At the r2SCAN level, amorphous Al56Si44 oxide (remark: a learned potential made the glass) shows a ΔE_f of -2.999 eV per atom. At the r²SCAN+D3 level, amorphous As26Se74 (remark: a learned potential made the glass) shows a ΔE_f of 0.023 eV per atom. According to r2SCAN, non-crystalline La₂₃.₈Si₇.₇Al₆.₉O₆₁.₅ (remark: a learned potential made the glass) has a ΔE_f of -3.461 eV per atom. At the r²SCAN+D3 level, a-Sb10Se49.3Si5Te35.7 (remark: a learned potential made the glass) shows a ΔE_f of -0.041 eV per atom. At the r2SCAN level, a-Si0.62Al0.31Y0.07O1.81 (remark: a learned potential made the glass) shows a ΔE_f of -3.025 eV per atom. According to r²SCAN+D3, a-As11Sb13Se57.8Te18.2 (remark: a learned potential made the glass) has a ΔE_f of -0.021 eV per atom. According to r²SCAN+D3, amorphous Ge20Si9S71 (remark: a learned potential made the glass) has a ΔE_f of -0.327 eV per atom. At the r2SCAN level, a-Si0.88Y0.12OxNy (N/(N+O) = 0.14) (remark: a learned potential made the glass) shows a ΔE_f of -2.681 eV per atom.